Simulation summary

[r2SCAN] protactinium metal (100) (I4/mmm, tetragonal), top layer Pa, then Pa: specific surface energy = 1.85 J/m2
[r²SCAN with HSE06 band edges] MgP2O6 (C2/c), Mg vacancy, site 4c at 0.25 0.25 0, in the growth that favours it most (remark: further charges may be stable): defect formation energy E^f for a mid-gap Fermi level = 0.50 eV
[r²SCAN+rVV10] K₇O₂I₃ (Cmmm, orthorhombic): formation energy per atom = -1.48 eV per atom
[r2SCAN] beta-gallia, substitutional Be on the Ga site adjacent to substitutional S on the O site: ΔE relative to the closest pair (lowest found, q = -1, d = 3.3 Å) = 0.40 eV, ΔE relative to the closest pair (lowest found, q = -1, d = 3.55 Å) = 0.46 eV, ΔE relative to the closest pair (lowest found, q = -1, d = 4.29 Å) = 0.33 eV, ΔE relative to the closest pair (lowest found, q = -1, d = 4.49 Å) = 0.37 eV
[r2SCAN] HgZn3S4 (Pmn21), (010) surface, ending in Zn2S2 over S, from the bulk band edges: CBM depth below vacuum = 4.45 eV
[r2SCAN] magnesium carbodiimide (101̄4) (R3̄m, rhombohedral), top layer N, then MgC: displacement of surface nitrogen atoms away from the middle of the slab = -0.28 Å
[r2SCAN] Ca12Zn5In (Immm), (011) surface, ending in half a plane of In over Ca: mean tensile surface stress (τ11 + τ22)/2 = 0.1 N/m
[HSE06] 2H-aluminium nitride, substitutional C on the N site adjacent to substitutional Ge on the Al site (remark: C_N(+5) may not be converged): binding energy of the complex (energy cost of separating the pair) for EF at the VBM = -0.96 eV